DFT results

- a free-standing (100) film of 6 cation layers cut from monoclinic (P21/c) ZrO2, with 2 × (O added as a peroxide) on each face per 28 Å² cell: HSE06 on r2SCAN+rVV10 geometries (remark: not checked against measurements; the k-mesh can miss a band edge) E_vac − E_VBM averaged over both surfaces 8.73 eV, average electron affinity (EA) of the top and bottom surfaces 4.61 eV, calculated band-gap energy (counting any surface states) 4.12 eV
- free-standing HfO2 slab (parent phase: polar orthorhombic Pca21, orientation: (011), cation layers: 8), polar axis c, at +1.5% biaxial strain, bare: HSE06 on r2SCAN+rVV10 geometries (remark: not checked against measurements; it may have no barrier to the lower form; only metastable; the k-mesh can miss a band edge) ionisation energy EI on the P+ side 5.29 eV, ionization energy (IE) at the face with negative polarization charge 7.12 eV, EA of the positively polarized surface 1.61 eV, electron affinity χ of the negatively poled surface 3.44 eV, calculated band-gap energy (counting any surface states) 3.68 eV
- free-standing rutile (P42/mnm) SnO2(101) slab with 7 cation layers, bare: one-shot HSE06 on r2SCAN+rVV10 orbitals and geometries (remark: not checked against measurements; the k-mesh can miss a band edge) E_vac − E_VBM averaged over both surfaces 8.39 eV
- isolated GaN(100) slab of 9 cation planes built from the B1 (Fm-3m) phase, bare: one-shot HSE06 on r2SCAN+rVV10 orbitals and geometries (remark: this method missed its lab check; the k-mesh can miss a band edge) ionisation energy I from bulk Ev (mean of top and bottom faces) 5.35 eV
- β-Ga2O3(-201) slab in vacuum (4 cation layers, bulk space group C2/m), indexed on a 12.2 × 3.0 × 5.8 Å cell, bare: r2SCAN+rVV10 (remark: not checked against measurements; the film left that phase as it relaxed, and what it became depends on the search; the k-mesh can miss a band edge) E_vac − E_VBM averaged over both surfaces 8.00 eV, average electron affinity (EA) of the top and bottom surfaces 4.82 eV, calculated band-gap energy (counting any surface states) 3.18 eV
- free-standing (100) slab of monoclinic (P21/c) Hf0.5Zr0.5O2 with 6 cation layers, Hf and Zr in alternate planes, with 2 × (O added as a peroxide) on each face per 27 Å² cell: r2SCAN+rVV10 (remark: the same calculation in HSE06 missed its lab check; the k-mesh can miss a band edge) ionisation energy I from bulk Ev (mean of top and bottom faces) 9.21 eV
- free-standing HfO2 slab (parent phase: polar orthorhombic Pca21, orientation: (001), cation layers: 6), polar axis c, 1×2 cell, with 2 × (OH⁻ added on the positive face and H⁺ added on the negative face), doped with 1 Ca for Hf and 1 O vacancy per 52 Å² cell, dopants in the outermost cation layer at the polarization's positive face: r2SCAN+rVV10 (remark: not checked against measurements; sensitive to the arrangement of H; the k-mesh can miss a band edge) ionisation energy EI on the P+ side 7.17 eV, ionization energy (IE) at the face with negative polarization charge 5.27 eV, EA of the positively polarized surface 3.54 eV, electron affinity χ of the negatively poled surface 1.65 eV, calculated band-gap energy (counting any surface states) 3.63 eV
- wurtzite ZnO (11-20) slab model (space group P63mc, 8 cation layers, no substrate), bare: one-shot HSE06 on r2SCAN+rVV10 orbitals and geometries (remark: this method missed its lab check; the k-mesh can miss a band edge) ionisation energy I from bulk Ev (mean of top and bottom faces) 7.33 eV
- free-standing ZrO2 slab (parent phase: polar orthorhombic Pca21, orientation: (001), cation layers: 6), polar axis c, 1×2 cell, with 2 × (OH⁻ added on the positive face and H⁺ added on the negative face), doped with 1 Ge for Zr per 53 Å² cell, dopants in the outermost cation layer at the polarization's negative face: r2SCAN+rVV10 (remark: not checked against measurements; sensitive to the arrangement of H; the k-mesh can miss a band edge) ionisation energy EI on the P+ side 6.76 eV, ionization energy (IE) at the face with negative polarization charge 6.83 eV, EA of the positively polarized surface 2.66 eV, electron affinity χ of the negatively poled surface 2.73 eV, calculated band-gap energy (counting any surface states) 4.10 eV
- a free-standing (101) film of 6 cation layers cut from anatase (I41/amd) TiO2, bare: r2SCAN+rVV10 (remark: the same calculation in HSE06 missed its lab check; the k-mesh can miss a band edge) ionisation energy I from bulk Ev (mean of top and bottom faces) 7.74 eV
- a free-standing (210) film of 16 cation layers cut from rock salt (Fm-3m) MgO, bare: r2SCAN+rVV10 (remark: the same calculation in HSE06 missed its lab check; the k-mesh can miss a band edge) ionisation energy I from bulk Ev (mean of top and bottom faces) 5.61 eV